Relaxed structures from a DFT study of these cases:
- solid Hf(C5Me5)2H2; molecular crystal, hypothetical packing copied from the Zr analogue
- gaseous Hf(C5Me5)2H2; hypothetical packing copied from the Zr analogue

They can include metastable forms, forms that only their symmetry keeps from distorting, and reference structures, such as a clean host or a free molecule. Many lattices were held, and may come from another functional.

The crystal (HfC20H32), relaxed in rev-vdW-DF2 with the lattice free:
{"group": "P2_12_12", "cell": {"a": 15.238, "b": 15.524, "c": 15.571}, "sites": [["C", "4c", 0.0378, 0.7356, 0.2491], ["C", "4c", 0.0398, 0.5967, 0.0984], ["C", "4c", 0.0697, 0.7502, 0.1593], ["C", "4c", 0.0697, 0.6881, 0.0917], ["C", "4c", 0.0777, 0.8718, 0.5751], ["C", "4c", 0.0777, 0.1467, 0.8167], ["C", "4c", 0.0868, 0.0799, 0.3908], ["C", "4c", 0.09, 0.6617, 0.6552], ["C", "4c", 0.0944, 0.7309, 0.014], ["C", "4c", 0.0954, 0.8312, 0.1236], ["C", "4c", 0.097, 0.6889, 0.9273], ["C", "4c", 0.0986, 0.9144, 0.1724], ["C", "4c", 0.107, 0.4321, 0.5265], ["C", "4c", 0.1093, 0.8197, 0.0334], ["C", "4c", 0.1128, 0.3443, 0.7678], ["C", "4c", 0.1131, 0.2147, 0.8756], ["C", "4c", 0.1146, 0.4544, 0.32], ["C", "4c", 0.1181, 0.1276, 0.0203], ["C", "4c", 0.1224, 0.8903, 0.9691], ["C", "4c", 0.1302, 0.6695, 0.4521], ["C", "4c", 0.1316, 0.3018, 0.8521], ["C", "4c", 0.1329, 0.2049, 0.9647], ["C", "4c", 0.1628, 0.3459, 0.9267], ["C", "4c", 0.164, 0.2856, 0.9964], ["C", "4c", 0.1691, 0.1267, 0.5754], ["C", "4c", 0.1749, 0.4418, 0.9314], ["C", "4c", 0.1753, 0.8823, 0.5754], ["C", "4c", 0.1777, 0.6519, 0.6126], ["C", "4c", 0.1777, 0.112, 0.4084], ["C", "4c", 0.1797, 0.3033, 0.0898], ["C", "4c", 0.1827, 0.4125, 0.4684], ["C", "4c", 0.1869, 0.9206, 0.737], ["C", "4c", 0.1877, 0.4259, 0.3777], ["C", "4c", 0.196, 0.6572, 0.5224], ["C", "4c", 0.2084, 0.8733, 0.4098], ["C", "4c", 0.2145, 0.1331, 0.4903], ["C", "4c", 0.2246, 0.9078, 0.649], ["C", "4c", 0.2329, 0.8846, 0.5025], ["C", "4c", 0.2383, 0.097, 0.2526], ["C", "4c", 0.2445, 0.1228, 0.345], ["H", "4c", 0.006, 0.1535, 0.8082], ["H", "4c", 0.0304, 0.6687, 0.9077], ["H", "4c", 0.032, 0.4079, 0.0896], ["H", "4c", 0.0323, 0.9331, 0.1944], ["H", "4c", 0.0345, 0.2582, 0.2529], ["H", "4c", 0.0414, 0.6915, 0.6123], ["H", "4c", 0.0427, 0.0934, 0.4449], ["H", "4c", 0.044, 0.4307, 0.492], ["H", "4c", 0.0457, 0.9354, 0.5678], ["H", "4c", 0.0502, 0.4403, 0.3486], ["H", "4c", 0.0515, 0.3824, 0.7715], ["H", "4c", 0.0534, 0.8441, 0.6357], ["H", "4c", 0.0542, 0.8308, 0.5223], ["H", "4c", 0.0544, 0.6706, 0.2724], ["H", "4c", 0.0556, 0.5685, 0.1614], ["H", "4c", 0.0583, 0.1103, 0.3332], ["H", "4c", 0.0586, 0.9205, 0.9537], ["H", "4c", 0.0621, 0.1391, 0.0641], ["H", "4c", 0.0638, 0.598, 0.674], ["H", "4c", 0.0665, 0.7822, 0.2942], ["H", "4c", 0.0709, 0.5562, 0.0491], ["H", "4c", 0.0736, 0.7091, 0.4711], ["H", "4c", 0.0865, 0.0096, 0.3798], ["H", "4c", 0.0903, 0.0816, 0.8421], ["H", "4c", 0.0935, 0.7007, 0.7144], ["H", "4c", 0.0965, 0.2658, 0.4442], ["H", "4c", 0.1008, 0.1491, 0.5715], ["H", "4c", 0.1025, 0.3854, 0.5795], ["H", "4c", 0.1036, 0.6061, 0.4327], ["H", "4c", 0.1036, 0.0701, 0.9818], ["H", "4c", 0.1049, 0.2968, 0.7159], ["H", "4c", 0.108, 0.1504, 0.7525], ["H", "4c", 0.1125, 0.4744, 0.9153], ["H", "4c", 0.115, 0.4968, 0.5553], ["H", "4c", 0.1175, 0.4214, 0.2574], ["H", "4c", 0.118, 0.5245, 0.3076], ["H", "4c", 0.1195, 0.2903, 0.127], ["H", "4c", 0.1217, 0.733, 0.8776], ["H", "4c", 0.1237, 0.9676, 0.1326], ["H", "4c", 0.1388, 0.8556, 0.4027], ["H", "4c", 0.139, 0.6309, 0.9272], ["H", "4c", 0.1395, 0.9745, 0.7371], ["H", "4c", 0.1401, 0.9097, 0.2303], ["H", "4c", 0.1499, 0.8661, 0.9086], ["H", "4c", 0.1517, 0.863, 0.76], ["H", "4c", 0.1595, 0.6982, 0.3942], ["H", "4c", 0.1655, 0.3889, 0.7486], ["H", "4c", 0.1659, 0.9415, 0.9927], ["H", "4c", 0.1687, 0.0592, 0.5981], ["H", "4c", 0.1709, 0.1037, 0.2278], ["H", "4c", 0.1759, 0.1131, 0.0604], ["H", "4c", 0.193, 0.2694, 0.2853], ["H", "4c", 0.194, 0.4636, 0.996], ["H", "4c", 0.1982, 0.3707, 0.1012], ["H", "4c", 0.2028, 0.1651, 0.625], ["H", "4c", 0.2184, 0.6361, 0.7883], ["H", "4c", 0.2189, 0.9344, 0.3749], ["H", "4c", 0.2243, 0.4661, 0.8858], ["H", "4c", 0.2281, 0.6153, 0.0938], ["H", "4c", 0.2283, 0.7395, 0.23], ["H", "4c", 0.231, 0.2623, 0.1182], ["H", "4c", 0.2383, 0.9361, 0.784], ["H", "4c", 0.242, 0.5288, 0.7554], ["H", "4c", 0.2474, 0.8237, 0.3765], ["Hf", "4c", 0.2115, 0.2685, 0.4029], ["Hf", "4c", 0.225, 0.7343, 0.1104]]}

A free molecule (20 C, 32 H and 1 Hf atoms), relaxed in rev-vdW-DF2:
53
pbc="F F F"
H 1.79 -1.807 3.245
H 2.616 -0.794 2.048
H 1.84 -2.315 1.549
H 1.274 2.083 3.353
H 1.146 2.676 1.689
H 2.315 1.398 2.094
H -1.053 -3.167 3.01
H -0.319 -3.351 1.403
H -2.06 -3.052 1.543
H -1.868 2.566 3.274
H -2.808 2.335 1.778
H -1.218 3.114 1.713
H -3.75 -0.441 2.897
H -3.568 -1.444 1.437
H -3.787 0.311 1.287
H 3.833 0.455 -1.359
H 3.321 -0.592 -0.026
H 3.119 1.171 0.094
H 2.15 -2.754 -2.478
H 0.825 -3.112 -1.353
H 2.366 -2.466 -0.742
H 1.644 3.222 -2.348
H 1.869 2.909 -0.616
H 0.253 3.304 -1.247
H -0.425 -1.633 -4.403
H -1.878 -1.258 -3.45
H -0.831 -2.601 -2.963
H -0.766 1.721 -4.336
H -1.287 2.57 -2.858
H -2.107 1.082 -3.36
H -1.582 -1.514 -0.623
H -1.755 1.359 -0.501
C 1.739 -1.436 2.205
C 1.301 1.769 2.294
C -1.081 -2.794 1.969
C -1.795 2.314 2.2
C -3.305 -0.476 1.887
C 3.054 0.312 -0.589
C 1.64 -2.4 -1.564
C 1.182 2.753 -1.461
C -0.831 -1.584 -3.376
C -1.127 1.578 -3.301
C 0.452 -0.698 1.982
C 0.256 0.724 2.033
C -0.834 -1.317 1.931
C -1.151 0.974 2.019
C -1.821 -0.285 1.943
C 1.711 0.2 -1.246
C 1.12 -1.005 -1.742
C 0.915 1.297 -1.699
C -0.016 -0.648 -2.535
C -0.144 0.774 -2.507
Hf -0.563 -0.026 -0.192

A free molecule (20 C, 32 H and 1 Hf atoms), relaxed in rev-vdW-DF2:
53
pbc="F F F"
H 3.461 2.805 1.655
H 3.701 1.164 1.018
H 2.894 1.392 2.581
H 2.766 3.277 -1.708
H 2.299 1.77 -2.533
H 3.515 1.728 -1.245
H 0.905 1.367 3.517
H -0.837 1.345 3.191
H 0.005 2.898 3.359
H -0.088 1.702 -2.937
H -0.338 3.383 -2.438
H -1.607 2.179 -2.144
H -2.435 1.774 1.59
H -2.68 1.953 -0.161
H -2.222 3.355 0.819
H 1.233 -4.568 -0.45
H 2.141 -3.358 0.482
H 2.133 -3.28 -1.29
H -0.668 -2.383 2.951
H 0.705 -3.312 2.328
H -0.948 -3.959 2.175
H -0.371 -2.761 -3.453
H 1.24 -2.173 -2.966
H -0.029 -1.02 -3.413
H -3.364 -1.993 1.487
H -3.324 -0.327 0.879
H -2.367 -0.781 2.307
H -3.199 -1.319 -2.211
H -2.028 -0.098 -2.736
H -3.045 0.196 -1.308
H 1.994 -0.513 -0.969
H 1.217 -0.693 1.794
C 2.996 1.807 1.568
C 2.573 2.198 -1.558
C 0.102 1.871 2.961
C -0.52 2.334 -2.143
C -2.056 2.271 0.686
C 1.512 -3.499 -0.411
C -0.34 -3.037 2.131
C 0.163 -1.971 -2.893
C -2.706 -1.123 1.315
C -2.472 -0.571 -1.848
C 1.673 1.888 0.872
C 1.492 1.999 -0.54
C 0.384 1.893 1.49
C 0.087 2.051 -0.801
C -0.599 1.999 0.459
C 0.296 -2.627 -0.367
C -0.493 -2.374 0.796
C -0.292 -1.928 -1.466
C -1.56 -1.498 0.422
C -1.442 -1.233 -0.983
Hf 0.541 -0.203 0.139
